| Crystal | Symmetry | Case | Functional | ¹⁷O HFC principal value Aii (lowest in magnitude) [MHz] | ¹⁷O A-tensor eigenvalue of intermediate magnitude [MHz] | ¹⁷O HFC principal value Aii (greatest in magnitude) [MHz] | A_iso^core(¹⁷O) [MHz] |
|---|---|---|---|---|---|---|---|
| α-Al2O3 | R-3c | La on Al's site next to interstitial O, charge +2, spin 1, about C1 symmetry, nucleus: O with 3 Al at 1.85 to 1.95 Å and 1 La at 2.54 Å, 6.03 Å from the atom with the most spin | HSE06 | -2.46 | -3.27 | -17.3 | 4.23 |
| HfSiO₄ (hafnium orthosilicate) | I4₁/amd, No. 141 | vacancy-B pair (V_O–B_Si), charge +2, spin 1/2, about Cs symmetry, nucleus: O with 1 B at 1.41 Å and 1 Hf at 2.25 Å, with the most spin | HSE06 | 61.1 | 64.9 | -294 | 101 |
| wurtzite ZnO | P63mc | Pt on Zn's site, charge -1, spin 1/2, about Cs symmetry, nucleus: O with 3 Zn at 1.90 to 2.01 Å and 1 Pt at 2.04 Å, 2.04 Å from the atom with the most spin, mean of 2 alike | HSE06 | 1.09 | -1.30 | -20.6 | 3.79 |
| monoclinic ZrO2 | P21/c | Ta on Zr's site next to Y on Zr's site, charge +1, spin 1/2, about C1 symmetry, nucleus: O with 2 Zr at 2.17 to 2.19 Å and 1 Y at 2.36 Å, with the most spin | HSE06 | 78.3 | 79.0 | -287 | 103 |